C3Ga3Hf4Nb2 (C2/c) by r2SCAN → formation energy from the elements -0.79 eV per atom